{"compound": "rhombohedral Er7IrI12", "space_group": "R-3, #148", "method": "HSE06", "remark": "4f levels left out", "calculated E_gap [eV]": 0.91}
{"compound": "wurtzite GaP", "method": "a calculation of effective masses (r2SCAN on HSE06's structure, without spin-orbit coupling)", "energy separation between the highest and second-highest valence bands at the VBM k-point [eV]": 0.00}